RPBE gives a 2D slab of BSb an ionization potential of 4.39 eV. DFT (LDA) gives a 2D slab of MoSSe (remark: doubtful) an ionization potential of 6.25 eV. DFT (LDA) predicts that a sheet of BiSbSeTe2 (remark: doubtful) has an ionization potential of 5.44 eV. RPBE gives a sheet of InTeI an ionization potential of 6.01 eV. HSE06@PBE predicts that a 2D slab of SnSe2 (+1.2% biaxial strain in its plane) has an ionization potential of 6.61 eV. PBEsol+D3(BJ) gives a 2D slab of Bi2Se2Te (-0.75% biaxial strain in its plane) an ionization potential of 5.80 eV. HSE06@PBE gives a 2D slab of NbReS4 (+0.8% biaxial strain in its plane) an ionization potential of 5.89 eV. DFT-r2SCAN gives a 2D slab of SnGeBi4Te8 an ionization potential of 5.11 eV.